{"compound": "MgAg2SiSe4", "space_group": "I-42m", "method": "r2SCAN's bands fitted to HSE06's (with spin-orbit coupling)", "band gap of the bands used, in HSE06 with spin-orbit coupling [eV]": 1.80}
{"compound": "Cu2NaAsSe4", "space_group": "I-42m", "system": "temperature: 600, bands: hse06, carriers: holes, doping: 19", "method": "r2SCAN's bands fitted to HSE06's (with spin-orbit coupling)", "band gap of the bands used, in HSE06 with spin-orbit coupling [eV]": 1.19}